formula, system, functional, remark, result
bond scission of adsorbed CH3CH2CH2CH that gives CH3CH2CH2C* and H* on iridium (211), -, optB88-vdW//rev-vdW-DF2, not checked against measurements, ΔE of reaction with adsorbates at infinite separation -0.45 eV
bare W(110), "reaction SiMe2(nBu)(NMe2) → C8H20NSi* + H* (by C-H scission; SiMe2(nBu)(NMe2) = butyl(dimethylamino)dimethylsilane), 1.13 nm² cell", r2SCAN+rVV10, not checked against measurements, "reaction energy before product desorption, relative to the separated reactants, with the surface annealed -2.93 eV"